crystal & space group & functional & B0 [GPa] \\
\hline
ScZr7Ni4Pd4Sn8 & Imm2 & DFT-r2SCAN & 126 \\